First-principles data

adsorbate-free Si(100) with buckled Si-Si dimers in a p(2×2) arrangement, surface Si atom (bonded to 3 Si, and to N of the adsorbate; 0.4 Å below the adsorbate-free surface's top heavy atom; one of 2 alike) beside intact adsorbed Hf(NEtMe)4, surface coverage 0.42 nm⁻²
functional: HSE06 ΔSCF on r2SCAN+rVV10 geometries
remark: its lab check passed, but had no case like this
binding energy Eb of the silicon 2p3/2 level with respect to the vacuum level of the surface without adsorbates (calibrated to one measured line): 104.76 eV
Si 2p3/2 binding energy shift relative to the substrate peak: 0.46 eV

a-HfO2 (6.7 F/nm²), Si atom (bonded to 3 H and Si; one of 2 alike) of intact adsorbed Si2H6, surface coverage 0.84 nm⁻²
functional: r2SCAN ΔSCF on r2SCAN+rVV10 geometries
remark: its lab check passed, but had no case like this; one small patch, and a learned potential made the glass; the surface is metastable, as it has a lower form
binding energy Eb of the silicon 2p3/2 level with respect to the vacuum level of the surface without adsorbates (calibrated to one measured line): 106.66 eV

β-Si3N4(10-10) with 4.5 NH2 and 4.5 NH per nm², Si atom (bonded to 4 Cl, and to 2 N of the surface) of intact adsorbed SiCl4, coverage 0.76 per nm²
functional: HSE06 ΔSCF on r2SCAN+rVV10 geometries
remark: its lab check passed, but had no case like this
binding energy Eb of the silicon 2p3/2 level with respect to the vacuum level of the surface without adsorbates (calibrated to one measured line): 106.99 eV
Si 2p3/2 binding energy shift relative to the substrate peak: 1.40 eV